Simulation summary

We ran r2SCAN+rVV10 on the reaction Ge-Ge + HF → Ge-F + H-Ge of one molecule with one Ge-Ge bond in amorphous GeSe (at one 2.55 Å bond picked as typical, with the attacked Ge bonded to 2 Se and 2 Ge, and the leaving Ge to 3 Se and 1 Ge at angles of 105°, 115° and 132° to the bond, in the product) (remark: a learned potential made the glass) and found that its Bader effective charge of the Ge being attacked is 1.09 e, its leaving Ge Bader charge is 1.11 e, its Bader charge q of the F from the incoming molecule is -0.74 e and its QTAIM charge of the transferred H atom is -0.26 e.

We ran r2SCAN+rVV10 on the reaction Ge-O + CH3OH → Ge-OCH3 + H-O of one molecule with one Ge-O bond in amorphous phase of GeO2 (at one 1.77 Å bond picked for a low product, with the attacked Ge bonded to 4 O, and the leaving O to 2 Ge at an angle of 111° to the bond, at the transition state) (remark: a learned potential made the glass; other bonds change too; the attacked bond doesn't fully break) and found that its Bader effective charge of the Ge being attacked is 2.54 e, its leaving O Bader charge is -1.24 e, its Bader charge q of the O from the incoming molecule is -1.21 e and its QTAIM charge of the transferred H atom is 0.66 e.